Computed values

| crystal | system | theory | remark | result |
|---|---|---|---|---|
| amorphous indium-zinc oxide (1:2 In:Zn) | Zn atom (bonded to 3 O and 1 H; to 4 O without the defect; 1.85 Å from the defect) at an O vacancy holding one H (charge -1; as H on metal; the missing O was bonded to 4 Zn; nearest metals Zn at 1.8 Å, Zn at 1.8 Å, Zn at 2.0 Å, Zn at 2.1 Å and Zn at 2.9 Å) | DFT-r2SCAN | such values missed their lab check; a learned potential made the glass; it may ionize in a larger cell; metals trap two of the electrons, and in HSE06 such forms are almost never as stable as charge +1 | ⁶⁷Zn C_Q 24.2 MHz; electric field gradient asymmetry parameter 0.37 |
| amorphous Ga-Zn oxide (Ga:Zn = 1:2) | Zn atom (bonded to 5 O; 3.98 Å from the defect) at an O vacancy holding one H (charge -1; as H on metal; the missing O was bonded to 1 Ga and 3 Zn; nearest metals Zn at 1.8 Å, Zn at 1.9 Å, Zn at 1.9 Å, Ga at 2.3 Å and Zn at 3.2 Å) | HSE06 on r2SCAN geometries | such values missed their lab check; a learned potential made the glass; metals trap two of the electrons, and in HSE06 such forms are almost never as stable as charge +1 | ⁶⁷Zn C_Q 19.2 MHz |
| amorphous indium-zinc oxide (1:5 In:Zn) | Zn atom (bonded to 4 O; to 5 O without the defect; 2.40 Å from the defect) at an O vacancy (charge +2; the missing O was bonded to 2 In and 2 Zn; nearest metals Zn at 2.3 Å, Zn at 2.4 Å, In at 2.4 Å, In at 2.7 Å and Zn at 2.9 Å) | HSE06 on r2SCAN geometries | such values missed their lab check; a learned potential made the glass | ⁶⁷Zn C_Q 18.6 MHz |
| amorphous In-Ga-Zn-O (In:Ga:Zn = 2:1:3) | Zn atom (bonded to 4 O; 2.08 Å from the defect) at an O vacancy (charge 0; the missing O was bonded to 1 Ga and 2 Zn; nearest metals Ga at 1.4 Å, Zn at 1.5 Å, Zn at 2.1 Å, Zn at 3.1 Å and In at 3.5 Å) | LAK on r2SCAN geometries | such values missed their lab check; a learned potential made the glass | ⁶⁷Zn C_Q 15.1 MHz |
| amorphous gallium-zinc oxide (1:5 Ga:Zn) | Zn atom (bonded to 4 O and 1 H; to 4 O without the defect; 1.80 Å from the defect) at interstitial H (charge -1; as H on metal; nearest metals Zn at 1.6 Å, Zn at 1.8 Å, Zn at 3.0 Å, Zn at 3.0 Å and Zn at 3.2 Å) | DFT-r2SCAN | such values missed their lab check; a learned potential made the glass; usually not the lowest form at this charge | ⁶⁷Zn C_Q 12.8 MHz; electric field gradient asymmetry parameter 0.68 |